DFT results

With harmonic transition-state theory on r2SCAN+rVV10//rev-vdW-DF2, we obtain for the reaction Al(CH3)BrCl* → AlBrCl* + CH3* on Al-terminated D023-ZrAl3(110) (remark: the same calculation in rev-vdW-DF2 missed its lab check on barriers) a log10 of the rate constant of the forward reaction in s⁻¹ at 200 °C of 8.9, a log10 of the rate constant of the forward reaction in s⁻¹ at 300 °C of 9.4, a log10 of the rate constant of the forward reaction in s⁻¹ at 400 °C of 9.9, a log10 kb (s⁻¹ per site, unit coverages) at 300 °C of 12.2 and a log10 of the reaction probability per gas-surface collision at 300 °C of 0.0.
Calculations on Te substituting for As paired with a Ga-site vacancy in zinc-blende gallium arsenide (charge 0, spin 1, about C3v symmetry, nucleus: As with 4 Ga at 2.45 to 2.47 Å, 4.11 Å from the atom with the most spin, mean of 3 alike) with r2SCAN on HSE06 geometries (remark: the ground state is unsure; probably depends on the cell's size) yield a ⁷⁵As nuclear quadrupole coupling constant of 7.11 MHz and a ∫(ρ↑ − ρ↓) dV over the atom's Voronoi cell of 0.032 electrons.
With optB88-vdW//rev-vdW-DF2, we obtain for the reaction Hacac* → acac* + H* on Ni/Si-terminated NiSi(010) (axes b < a < c) (Hacac: acetylacetone (enol), acac: acetylacetonate) (remark: the same calculation in rev-vdW-DF2 missed its lab check) a forward barrier Ea,fwd, referenced to the adsorbed reactant of 0.32 eV and a TS energy vs. gas-phase reactant of -1.94 eV.
Calculations on the band of the Al-O stretch of OH bonded to two Al (5 modes per cell) at the reacting site before the step O-H* + O-HfCl3* → (O)2HfCl2* + HCl (earlier: HfCl4 binds at O-H and loses Cl as HCl) on (0001)-oriented α-Al₂O₃ with a hydroxylated surface (15.3 bridging OH sites/nm²) (1.4 nm² surface cell) with r2SCAN+rVV10 (remark: not checked against measurements; less sure, as it couples to atoms that were held) yield a per-cell infrared absorption intensity for light polarized normal to the surface of 25 km/mol.
With optB88-vdW//rev-vdW-DF2, we obtain for HI* → H* + I* on Cl-precovered Rh(111) (7.0 Cl/nm²) (supercell area of 1.01 nm²) (remark: the same calculation in rev-vdW-DF2 missed its lab check on clean surfaces' barriers) an activation energy of the reverse reaction from the separately adsorbed products of 1.07 eV.
Calculations on an O atom (bonded to 4 In and 1 Ga at 1.95 to 2.56 Å) in non-crystalline In-Ga oxide of metal composition In:Ga = 2:1 (defect-free quenched configuration #8) with r2SCAN with semicore states (remark: such values missed their lab check; a learned potential made the glass) yield a ¹⁷O C_Q of 1.73 MHz.
With r2SCAN molecular dynamics, we obtain for the recoil ejection of Cl from the surface of pristine Al(111) after an uptake of 7.3 Cl atoms nm⁻² (chlorine at the very top of the slab, attached through 1 Cl–Al bond, recoiling perpendicularly outward, 0 K, 0.83 nm² cell) (remark: this method missed its lab check on differences between elements' cohesive energies; from the kinematics of one elastic head-on hit from behind, so not a sputtering threshold) a kinematic minimum of the He ion energy for producing the threshold recoil of 17.5 eV, a kinematic minimum of the Ne ion energy for producing the threshold recoil of 6.91 eV, a kinematic minimum of the Ar ion energy for producing the threshold recoil of 6.41 eV, a kinematic minimum of the Kr ion energy for producing the threshold recoil of 7.65 eV, a kinematic minimum of the Xe ion energy for producing the threshold recoil of 9.54 eV and a threshold incident electron energy Eth for knock-on ejection of 94.5 keV.
Calculations on TiB2 (P6/mmm) (AlB2-type structure, in shear on (10-10) along [-12-10], other stresses relaxed) with DFT-PBEsol yield a shear component of the Cauchy stress at an imposed shear strain of 1.4% of 4.25 GPa, a shear component of the Cauchy stress at an imposed shear strain of 3.5% of 10.6 GPa, a shear component of the Cauchy stress at an imposed shear strain of 7% of 21.0 GPa, a shear component of the Cauchy stress at an imposed shear strain of 10.5% of 31.0 GPa, a shear component of the Cauchy stress at an imposed shear strain of 14% of 40.4 GPa and a shear component of the Cauchy stress at an imposed shear strain of 17.5% of 48.9 GPa.
Calculations on Zr substituting for Si in niobium disilicide (P6₂22) (rich limits from the elemental reference phases or the onset of spontaneous vacancy formation, neglecting secondary compound phases) with PBEsol on r2SCAN geometries (remark: not checked against measurements) yield a defect formation energy of dissolved Zr, Nb-rich chemical potentials, bulk Zr reference of 1.06 eV and a defect formation energy of dissolved Zr, Si-rich chemical potentials, bulk Zr reference of 2.05 eV.
Calculations on Mo substituting for Si at the (113) twin boundary in C54 TiSi2 (one solute atom per 0.72 nm², with a the shortest axis and c the longest) with DFT-PBEsol (remark: not checked against measurements; the fracture surfaces are metastable; may depend strongly on the coverage) yield a Rice-Wang change in work of separation per solute atom, solute at its most stable site on either fracture surface (negative if embrittling) of 0.90 eV.
With DFT-r2SCAN, we obtain for cleavage fracture on (001) planes in BTO (P4mm) (tetragonal perovskite, cleaved between planes 1.97 Å apart, O-terminated on one face and Ba-terminated on the other) (remark: in r2SCAN the structure is unstable, or nearly so, even before it's strained; on a k-mesh that may miss the band edges) a computed energy gap Eg with the separation across the cleavage plane rigidly increased by 1.4 Å of 0.12 eV, a computed energy gap Eg with the separation across the cleavage plane rigidly increased by 1.9 Å of 0.00 eV, a computed energy gap Eg with the separation across the cleavage plane rigidly increased by 2.6 Å of 0.00 eV and a computed energy gap Eg with the separation across the cleavage plane rigidly increased by 3.6 Å of 0.00 eV.
With DFT-PBEsol, we obtain for substitutional Ni on Al sites at the RuAl(110)/TiN(111) interface (Ti-terminated TiN) (area per solute 1.64 nm², supercell with 13:21 surface cells, rotation angle 11.3°, in-plane strains in TiN of 1.7% and -1.2%) (remark: not checked against measurements; an idealized interface, with no sites tried inside the TiN) an energy of the solute at its most stable segregation site minus that on a substitutional site in bulk RuAl of -0.38 eV.
With LAK on r2SCAN geometries, we obtain for an O atom (neighbours In at 2.10 Å (which has 6 O), In at 2.22 Å (6 O), In at 2.24 Å (6 O), In at 2.30 Å (5 O); 2.74 Å from the defect) at an O vacancy holding one H (charge -1; as H on metal; the missing O was bonded to 4 In; nearest metals In at 1.9 Å, In at 1.9 Å, In at 2.2 Å, In at 2.7 Å and In at 3.9 Å) in amorphous In-Ga-Zn oxide (In:Ga:Zn = 4:1:1) (remark: such values missed their lab check; a learned potential made the glass; it may ionize in a larger cell; metals trap two of the electrons, and in HSE06 such forms are almost never as stable as charge +1) a ¹⁷O C_Q of -2.82 MHz and an EFG tensor asymmetry of 0.48.
Calculations on Ga in place of Si near the interface of amorphous SiO₂ atop amorphous InGaZnO₄ in model 2 (4-coordinated site (all O) in amorphous SiO₂, 2.8 Å away from interface 1) with DFT-HSE06 (remark: one site in one model; involves a charge at which the stack's own anions bond to each other; this method missed its lab check) yield a (+1/-1) charge transition level above the a-InGaZnO₄ VBM of 0.72 eV, an E_CBM(a-InGaZnO₄) − ε(+1/-1) of 1.90 eV, a (+1/-1) charge transition level above the a-SiO₂ VBM of 2.04 eV and an E_CBM(a-SiO₂) − ε(+1/-1) of 5.43 eV.
With RPBE, we obtain for an isolated W adatom on Ru(0001) covered with 0.25 ML of O (remark: not checked against measurements; the search for paths was incomplete; the adatom is metastable, as it's lower once it enters or rearranges the surface; it may sink or react before it hops; the added element's arrangement is assumed) a hopping diffusion barrier E_hop along the lowest-barrier direction of 1.686 eV.
Calculations on the reaction Si2Cl6* → 2 SiCl3* on Si-terminated PtSi(011) (axes b < a < c) precovered with 3.8 CH2CHCH2 per nm² (supercell area of 1.58 nm²) with harmonic transition-state theory on RPBE//rev-vdW-DF2 (remark: the barrier may be too low, as DFT didn't follow the whole path; DFT didn't follow the whole path; may be too fast, as any rise to the separated fragments isn't counted; the reactant is unbound in this method, so this means little) yield a log10 of the rate constant of the forward reaction in s⁻¹ at 200 °C of -5.1, a log10 of the rate constant of the forward reaction in s⁻¹ at 300 °C of -2.0 and a log10 of the rate constant of the forward reaction in s⁻¹ at 400 °C of 0.2.